Calculated properties

## YbFe₂ (P6₃/mmc)
r²SCAN results
remark: 4f moments left out
density of states within about 0.4 eV of the Fermi level: 0.944 states/eV per atom
spin polarisation near the Fermi level: -60.96 %
largest spin moment on one atom: 2.380 μB

## Co7Cu (R-3m), Ga substituting for Co (site 4 of 4), 14.3% Ga
optB88-vdW results
density of states within about 0.4 eV of the Fermi level: 1.031 states/eV per atom
spin polarisation near the Fermi level: -61.62 %
net spin moment of the cell: 9.424 μB
largest spin moment on one atom: 1.650 μB

## Co3AsO8 (R-3m)
rev-vdW-DF2+U results
density of states within about 0.4 eV of the Fermi level: 0.585 states/eV per atom
spin polarisation near the Fermi level: 38.67 %
largest spin moment on one atom: 2.656 μB

## Y₆P₅As (C2/m)
GAM results
density of states within about 0.4 eV of the Fermi level: 0.121 states/eV per atom

## Ag₁₉AuSn₈ (P1)
vdW-DF-cx results
density of states within about 0.4 eV of the Fermi level: 0.315 states/eV per atom

## Ga₆N₃P₂As (Pm), neutral N vacancy defect (Vac(N)) (site 3 of 3), periodic cell with 24 atoms
PBEsol results
density of states within about 0.4 eV of the Fermi level: 0.152 states/eV per atom

## ZnSbN (Cm), Al substituting for Zn (site 2 of 2), 1 in 10
rVV10 results
remark: doubtful: the average over energy may be far from the value at the Fermi level itself, and can even change the other way
density of states within about 0.4 eV of the Fermi level: 0.169 states/eV per atom

## SrCu2O3 (Cmmm), In substituting for Sr, 1 in 6
PBEsol results
density of states within about 0.4 eV of the Fermi level: 0.312 states/eV per atom